First-principles data

## ScPtNiSn (F-43m)
DFT (r2SCAN) results
density of electronic states g(E) within roughly 0.2 eV on either side of the Fermi level: 0.549 states/eV per atom
average Fermi velocity: 4.869 10⁵ m/s

## La5YAg4 (P4/mmm, No. 123)
OFR2 results
density of electronic states g(E) within roughly 0.2 eV on either side of the Fermi level: 1.150 states/eV per atom